Calculated properties

Compound; Space group; Case; Theory; Volume per atom [A^3/atom]
KAsCO; R3m; -; LDA; 23.9
Nb₃Zr₂N₅; R3̄m; at 20 GPa; PBEsol; 10.4